Simulation summary

r²SCAN and r²SCAN+rVV10 run on Cs₄PbCl₆ (R-3c) finished: static εr = 7